Calculated properties

PBE run on trigonal Ga1 In1 Sb2 (space group P3m1, No. 156) (remark: doubtful) finished: G_VRH = 22.43 GPa, Hill Young's modulus EH = 56.57 GPa, elastic stiffness coefficient c11 = 71.29 GPa, elastic stiffness coefficient c12 = 26.00 GPa, elastic stiffness coefficient c13 = 18.50 GPa, elastic stiffness coefficient c33 = 86.98 GPa
PET-OMat-S (machine-learned potential) run on Fe2CoCu (space group P2/m) finished: G_VRH = 41.05 GPa, Hill Young's modulus EH = 113.0 GPa, Voigt-Reuss-Hill Poisson ratio ν_VRH = 0.377, polycrystalline longitudinal elastic wave velocity vl = 4.958 km s⁻¹, isotropic aggregate VS = 2.203 km s⁻¹, Debye temperature ΘD from the average sound velocity = 328.0 K
PET-OMAD-S (machine-learned potential) run on trigonal Al1 In1 N3 Sc1 (space group P3m1, No. 156), P3m1 order with 25% unlike pairs finished: G_VRH = 123.3 GPa, Hill Young's modulus EH = 307.3 GPa, highest zone-center phonon frequency of the computed cell = 678.1 1/cm, relative energy vs. the P-3m1 ordering with 33% heteroatomic pairs = -3.073 meV per atom, Voigt-Reuss-Hill Poisson ratio ν_VRH = 0.246, polycrystalline longitudinal elastic wave velocity vl = 7.849 km s⁻¹
PET-OMat-S (machine-learned potential) run on rhombohedral Cu8 Hf1 Sc3 (space group R3m, No. 160) finished: G_VRH = 41.59 GPa, Hill Young's modulus EH = 110.6 GPa, elastic stiffness coefficient c11 = 166.5 GPa, elastic stiffness coefficient c12 = 81.89 GPa, elastic stiffness coefficient c13 = 76.80 GPa, elastic stiffness coefficient c33 = 168.8 GPa
PET-OMat-S (machine-learned potential) run on hexagonal Li2 Nb1 O4 Zn1 (space group P-6m2, No. 187) finished: G_VRH = 46.21 GPa, Hill Young's modulus EH = 122.1 GPa, elastic stiffness coefficient c11 = 183.8 GPa, elastic stiffness coefficient c12 = 128.0 GPa, elastic stiffness coefficient c13 = 59.79 GPa, elastic stiffness coefficient c33 = 176.1 GPa
SevenNet-0 (machine-learned potential) run on rhombohedral Hf1 N5 Nb1 Ti3 (space group R3m, No. 160) finished: G_VRH = 101.1 GPa, Hill Young's modulus EH = 268.9 GPa, elastic stiffness coefficient c11 = 397.6 GPa, elastic stiffness coefficient c12 = 178.8 GPa, elastic stiffness coefficient c13 = 222.8 GPa, elastic stiffness coefficient c33 = 330.4 GPa
MACE-MPA-0 (machine-learned potential) run on monoclinic Cu5 Ni3 (space group Cm, No. 8) finished: G_VRH = 60.93 GPa, Hill Young's modulus EH = 161.0 GPa
PET-OMat-S (machine-learned potential) run on tetragonal NiS (nickel(II) sulfide) (space group P42/mmc, No. 131) finished: G_VRH = 23.04 GPa, Hill Young's modulus EH = 64.58 GPa, elastic stiffness coefficient c11 = 166.2 GPa, elastic stiffness coefficient c12 = 39.40 GPa, elastic stiffness coefficient c13 = 101.8 GPa, elastic stiffness coefficient c33 = 225.0 GPa